According to HSE, the (110) surface of Fe-Rh-Co-Ga compound FeRhCoGa (F-43m) (slab thickness = 8.2 Å) (remark: doubtful: it includes the strain energy of another functional's geometry) has a surface energy of 2.0 J/m2.

According to r²SCAN, the (001) surface of Sc2Ta3C4 (scandium tantalum carbide) (C2/m) (slab thickness = 13.7 Å) has a work function of 2.6 eV.